Within r2SCAN+rVV10, the (110) surface of AgZn2AlTe4 (space group I-42m) (ending in AgAlTe2 over Te, from the bulk band edges) is found to have an E_vac − E_CBM of 3.71 eV.
Within r2SCAN+rVV10, the (110) surface of Sr3Ga2As4 (space group C2/c) (ending in As over Ga, from the bulk band edges) is found to have an E_vac − E_CBM of 2.58 eV.
Within r²SCAN, the Ca5Cu6O12(001) surface (space group P2/c, monoclinic) (outermost layer O, subsurface Ca, from the bulk band edges) is found to have an E_vac − E_CBM of 4.51 eV.
Within r2SCAN+U, the LiMnVF6(110) surface (space group P42nm, tetragonal) (outermost layer F, subsurface 2 F, from the bulk band edges) is found to have an E_vac − E_CBM of 5.37 eV.
Within HSE, the ZrAuIn(311) surface (space group F-43m, cubic) (outermost layer In, subsurface Zr, from the bulk band edges) is found to have an E_vac − E_CBM of 3.78 eV.
Within r²SCAN, the LaY7O12(011) surface (space group I212121, orthorhombic) (outermost layer YO3, subsurface 2 Y, from the bulk band edges) is found to have an E_vac − E_CBM of 0.73 eV.
Within HSE, the SrBiTaO6(0001) surface (space group P-31c, trigonal) (outermost layer a half layer of Sr, subsurface 3 O, from the bulk band edges) is found to have an E_vac − E_CBM of 3.31 eV.
Within HSE, the Sc3GaO6(14-50) surface (space group R-3, rhombohedral) (outermost layer O, subsurface Sc3O5, from the bulk band edges) is found to have an E_vac − E_CBM of 0.77 eV.
Within HSE, the Na2CdCl4(111) surface (space group Pbam, orthorhombic) (outermost layer Cl, subsurface Cl and Na, from the bulk band edges) is found to have an E_vac − E_CBM of 2.85 eV.
the Na3GaS3(001) surface (space group P21/c, monoclinic) (outermost layer S, subsurface Na, from the bulk band edges) was studied in HSE, where its E_vac − E_CBM equals 1.81 eV.
Within HSE, the Ag2Cu(NO3)4(100) surface (space group P-1, triclinic) (outermost layer a half layer of O, subsurface NO (out of NO3) and O, from the bulk band edges) is found to have an E_vac − E_CBM of 5.01 eV.
the GdInO3(10-10) surface (space group P63cm, hexagonal) (outermost layer O, subsurface GdInO, O and GdInO3, from the bulk band edges) was studied in HSE, where its E_vac − E_CBM equals 2.67 eV.